Within GGA-PBEsol, CsLiTeBr5Cl in P1, no. 1 is found to have an electron effective mass m* of 1.58 m0.
Cs2PbCl2At2 in I4/mmm was studied in GGA-PBEsol, where its electron effective mass m* equals 0.31 m0.
HgZn4S3Te2 in Cm was studied in HISS, where its electron effective mass m* equals 0.16 m0.
Within GGA-PBEsol, Sc2GeO5 in I4_1/amd, no. 141 is found to have an electron effective mass m* of 0.61 m0.
Within rVV10, AlAsSiS in P3m1, no. 156 is found to have an electron effective mass m* of 0.50 m0.
A 2D sheet of Pt3SeS5 in Cm, no. 8 (1 monolayer) was studied in rev-vdW-DF2 (remark: doubtful), where its electron effective mass m* equals 0.37 m0.
Within sX-LDA, Al2TeSe4 in I4/m is found to have an electron effective mass m* of 0.73 m0.
Li2TlAsSe3S in Cm, no. 8 was studied in HSE06, where its electron effective mass m* equals 0.84 m0.